rearranged bare-surface C54-TiSi2(001) with 5.1 N atoms per nm² adsorbed, A = 1.57 nm² per surface cell by r2SCAN+rVV10 (remark: a rebuilt layer, which a real surface needn't reach; from a provisional projection) → ⟨ICOHP⟩_N–Ti for added N bonded to 2 Si and 2 Ti -2.57 eV, ICOBI N–Ti bond order averaged over added N with 2 Si and 2 Ti neighbors 0.43, mean ICOHP of N–Si pairs for added N bonded to 2 Si and 2 Ti -8.23 eV, mean ICOBI bond order per N–Si bond for added N bonded to 2 Si and 2 Ti 0.83